DFT-PBEsol run on aluminium nitride (space group P6_3mc), ordered alloy with Y on 1 of 2 Al sites, wurtzite phase, neutral AlYN2 cell with P3m1 symmetry, Y ordered in complete (0001) layers, under uniaxial tensile stress along [0001] finished: true tensile stress at 1% strain = 1.23 GPa, true tensile stress at 2.5% strain = 3.32 GPa, true tensile stress at 5% strain = 7.34 GPa, true tensile stress at 7.5% strain = 11.8 GPa, true tensile stress at 10% strain = 16.4 GPa, true tensile stress at 12.5% strain = 20.5 GPa
r²SCAN + transition-state theory with a kT/h prefactor run on an N dangling bond (backed by three Ga) near the interface of SiO2 on the polar faces of Al0.25Ga0.75N, 1.0 Å into the Al0.25Ga0.75N from interface 2, the N face, (000-1), of Al0.25Ga0.75N against SiO2, total charge 0, reaction: N• + H2 → N-H + H (remark: one path at one site in one model; not checked against measurements) finished: log10 of the ZPE-corrected forward rate constant in s⁻¹ at 125 °C = 9.4, log10 of the ZPE-corrected forward rate constant in s⁻¹ at 400 °C = 11.1, zero-point-corrected log10 of the reverse reaction rate in s⁻¹ at 125 °C = 2.7, zero-point-corrected log10 of the reverse reaction rate in s⁻¹ at 400 °C = 7.1
DFT-PBEsol run on face-centered cubic metallic silver, substitutional tin dopant (remark: this method missed its lab check) finished: triply degenerate eigenvalue of the elastic dipole tensor (> 0 for dilatation of the crystal) = 4.5 eV
HSE06 on r²SCAN geometries run on Ge:In (Fd-3m, [In] = 6.8×10²⁰ cm⁻³, 1.56% of Ge sites), periodic dopants in charge state q = 0, undoped lattice parameters from r2SCAN, w/o SOC, CB edge taken as Ec(L) (remark: not checked against measurements; the band edge that is followed isn't the host's outermost in this method) finished: calculated band gap Eg of the undoped host = 0.734 eV
r²SCAN-D4//ωB97X-D3(BJ) run on gas-phase dissociative ionization e⁻ + RhCp(CO)(PH3) → RhCp(CO)⁺ + PH3 + 2 e⁻ (remark: not checked against measurements) finished: 0 K thermochemical threshold energy = 8.95 eV
r²SCAN+rVV10 run on 5-layer stack of BN in Ab Bc Ab Ba Ab stacking, site order: bottom to top, uppercase = anion (remark: not checked against measurements) finished: VBM energy at 0.93 of the way from Γ to K, with the vacuum level above the slab set to zero = -6.091 eV, share of the VBM partial charge density in layer 1 from the bottom = 1 %, share of the VBM partial charge density in layer 2 from the bottom = 2 %, share of the VBM partial charge density in layer 3 from the bottom = 21 %, share of the VBM partial charge density in layer 4 from the bottom = 43 %, share of the VBM partial charge density in layer 5 from the bottom = 33 %
RPBE//rev-vdW-DF2 run on HBr adsorbed on silicon-terminated C54-TiSi2(111) after deposition of 18.4 at./nm² of silicon, supercell area of 1.36 nm² (remark: the same calculation in rev-vdW-DF2 missed its lab check on clean surfaces; the surface itself rearranges; the layer rearranges into a lower form than its reference; an adsorbed state may be short-lived; the layer is metastable) finished: surface binding energy of the adsorbate, Eb (negative if bound) = -0.35 eV, change in E_ads with respect to the pristine surface (positive = less strongly bound) = -0.39 eV
PBEsol at r²SCAN's lattice run on alpha-quartz silicon(IV) oxide, nitrogen-magnesium pair (N(O)–Mg(Si)), charge -1, C1 symmetry, atom: the defect's N, with 1 Si and 1 Mg as neighbours finished: highest local vibrational mode (LVM) frequency with only this atom allowed to move = 734 cm-1